Calculated properties

The N_O-Zn_Ga complex in monoclinic gallium oxide (charge +2, at a 4-fold site of Ga and a 3-fold site of O, C1 symmetry, local vibrational mode: the only one, mainly a stretch of O-N) was studied in DFT (r2SCAN), where its fractional contribution of the defect's nitrogen atom to the kinetic energy of the mode equals 0.55 and its squared amplitude of the normalised mass-weighted eigenvector on one O atom at a distance of 1.27 Å from the defect N equals 0.44.

Within DFT (r2SCAN), the Si_Hf-O_i complex in HZO (HfZrO4) (Pc) (polar orthorhombic phase, Hf and Zr in alternate (001) planes, charge +2, at a 4-fold site of O, C1 symmetry, local vibrational mode: the 2nd highest of 5) is found to have a squared amplitude of the normalised mass-weighted eigenvector on one O atom at a distance of 1.63 Å from the defect Si of 0.39, a fractional contribution of the defect's silicon atom to the kinetic energy of the mode of 0.39, a squared amplitude of the normalised mass-weighted eigenvector on one O atom at a distance of 1.65 Å from the defect Si of 0.11 and a squared amplitude of the normalised mass-weighted eigenvector on one O atom at a distance of 1.64 Å from the defect Si of 0.02.

Within DFT (r2SCAN), the B_Ga-N_i complex in wurtzite gallium nitride (P6_3mc) (charge -1, Cs symmetry, local vibrational mode: the 9th highest of 10, in a phonon gap) is found to have a fractional contribution of the defect's nitrogen atom to the kinetic energy of the mode of 0.04 and a fraction of the mode's kinetic energy on a Ga atom 2.01 Å from the defect's N atom of 0.03.

The Be_In-O_P complex in zinc-blende indium phosphide (F-43m) (charge 0, C3v symmetry, local vibrational mode: the 4th highest of 8, mostly of atoms other than the defect's Be and O) was studied in DFT (r2SCAN) (remark: may lie within the host's longitudinal optical band), where its largest single-atom fractional contribution to the mode kinetic energy among the 3 P neighbors 2.17 Å away from the Be of the defect equals 0.17, its fraction of the mode's kinetic energy on a P atom 2.17 Å from the defect's Be atom (2nd largest fraction among 3 such atoms) equals 0.17, its 3rd largest fractional contribution to the mode kinetic energy among the 3 P neighbors 2.17 Å away from the Be of the defect equals 0.17 and its fractional contribution of the defect's beryllium atom to the kinetic energy of the mode equals 0.03.

The C_Si-Ti_Si complex in 4H-silicon carbide (4H polytype, charge -1, C1 symmetry, local vibrational mode: the 5th highest of 5, in a phonon gap) was studied in DFT (r2SCAN), where its E_kin(atom)/E_kin(mode) for one C at 1.70 Å from the defect C equals 0.35, its E_kin(atom)/E_kin(mode) for one C at 1.69 Å from the defect C equals 0.22, its fractional contribution of the defect's carbon atom to the kinetic energy of the mode equals 0.12 and its fractional contribution to the mode kinetic energy from a C atom in the neighbourhood of the defect equals 0.07.

The O_As defect in zinc-blende aluminum arsenide (F-43m) (charge +1, C3v symmetry, local vibrational mode: the 2nd highest of 5) was studied in DFT (r2SCAN) (remark: the structure may be metastable in r2SCAN; may lie within the host's longitudinal optical band), where its kinetic energy distribution (KED) fraction for the most strongly contributing of 3 Al atoms located 1.94 Å from the defect O equals 0.20, its proportion of the vibrational mode's kinetic energy carried by an Al neighbour 1.94 Å away from the O of the defect (2nd greatest share of 3 such neighbours) equals 0.20, its fractional contribution of the defect's oxygen atom to the kinetic energy of the mode equals 0.19 and its fraction of the mode's kinetic energy on an Al atom 1.94 Å from the defect's O (3rd largest fraction among 3 such atoms) equals 0.19.

The Na_Cd-H_i complex in zinc-blende cadmium telluride (F-43m) (charge 0, C3v symmetry, local vibrational mode: the 4th highest of 4, mostly of atoms other than the defect's H and Na, 2-fold degenerate) was studied in DFT (r2SCAN) (remark: may lie within the host's longitudinal optical band), where its largest single-atom fractional contribution to the mode kinetic energy among the 3 Cd neighbors 3.23 Å away from the Na of the defect equals 0.09, its fraction of the mode's kinetic energy on a Cd atom 3.23 Å from the defect's Na atom (2nd largest fraction among 3 such atoms) equals 0.09, its 3rd largest fractional contribution to the mode kinetic energy among the 3 Cd neighbors 3.23 Å away from the Na of the defect equals 0.08, its largest single-atom fractional contribution to the mode kinetic energy among the 3 Te neighbors 3.00 Å away from the Na of the defect equals 0.08, its fraction of the mode's kinetic energy on a Te atom 3.00 Å from the defect's Na atom (2nd largest fraction among 3 such atoms) equals 0.08 and its 3rd largest fractional contribution to the mode kinetic energy among the 3 Te neighbors 3.00 Å away from the Na of the defect equals 0.08.

Within DFT (r2SCAN), the Be_Ga-V_Ga complex in zinc-blende gallium arsenide (F-43m) (charge -1, Cs symmetry, local vibrational mode: the 2nd highest of 3) (remark: the ground state's spin is unsure) is found to have a fractional contribution of the defect's beryllium atom to the kinetic energy of the mode of 0.93, a squared amplitude of the normalised mass-weighted eigenvector on one As atom at a distance of 2.29 Å from the defect Be of 0.03 and an angle between ⟨100⟩ and the displacement of the defect Be atom of 13 degrees.

The N_O defect in tetragonal rutile tin dioxide (charge -1, C2v symmetry, local vibrational mode: the only one, mainly a stretch of Sn-N) was studied in DFT (r2SCAN), where its fractional contribution of the defect's nitrogen atom to the kinetic energy of the mode equals 0.85, its fractional contribution to the mode kinetic energy from an O atom in the neighbourhood of the defect equals 0.07 and its angle between the c axis and the displacement of the defect N atom equals 90 degrees.

The Ge_Y-H_i complex in C-type yttrium oxide (charge +2, C1 symmetry, local vibrational mode: the highest of 3 found about its light atoms, mainly a stretch of O-H) was studied in DFT (r2SCAN), where its fractional contribution of the defect's hydrogen atom to the kinetic energy of the mode equals 0.94, its squared amplitude of the normalised mass-weighted eigenvector on one O atom at a distance of 0.99 Å from the defect H equals 0.06 and its angle between ⟨111⟩ and the displacement of the defect H atom equals 12 degrees.